Simulation summary

Formula & Symmetry & Case & Functional & Remark & Result & experiment \\
\hline
germanium & - & - & LAK & - & elastic constant C33 113 GPa; elastic constant C44 52.5 GPa; elastic constant C66 52.5 GPa & C44 = 66.7 GPa (cubic, single crystal) \\
ScMn₂ Laves phase & - & - & BLYP & - & energy of formation -0.2 eV/atom & - \\
caesium antimony bromide & P3̄m1 & cell and ions relaxed in r2SCAN+rVV10 & r2SCAN0 & - & theoretical band gap 3.1 eV & band gap = 2.36 eV (trigonal) \\
SiP2O7 & Pa-3 & - & B3LYP & the highest of several & LO phonon at Γ 1339 cm⁻¹ & - \\